MgZnWO4F2 (#13)
functional: r2SCANh
net magnetization: 0.00 μ_B/atom

Cu3GeO4 (#12)
functional: r2SCAN
remark: the magnetic order is undecided
net magnetization: 0.12 μ_B/atom

TiTa5C6 (#12)
functional: r2SCAN
net magnetization: 0.00 μ_B/atom

Rb2MgGeO4 (Pca21)
functional: HSE06
net magnetization: 0.00 μ_B/atom